Computed values

ordered Cu2Hg0.6Zn0.4SnS4 (space group No. 5), Co replacing Cu; the study of a defect (r²SCAN, against HSE06's band edges); defect formation energy E_f (E_F at midgap, most favorable chemical potentials) 0.20 eV
ilmenite-type lithium niobate (space group No. 148), native O interstitial; the study of a defect (r²SCAN, against HSE06's band edges); defect formation energy E_f (E_F at midgap, most favorable chemical potentials) 2.23 eV; formation energy of the interstitial with the Fermi level at midgap, referenced to the pure element 1.10 eV
zinc tantalate (space group No. 60), native Zn interstitial; the study of a defect (r²SCAN, against HSE06's band edges, with one trapped carrier's self-interaction removed); defect formation energy E_f (E_F at midgap, most favorable chemical potentials) -0.91 eV; formation energy of the interstitial with the Fermi level at midgap, referenced to the pure element -0.91 eV
CaMgTi2O6 (space group No. 146), Zn interstitial; the study of a defect (r²SCAN, against HSE06's band edges); defect formation energy E_f (E_F at midgap, most favorable chemical potentials) 0.17 eV; formation energy of the interstitial with the Fermi level at midgap, referenced to the pure element 0.17 eV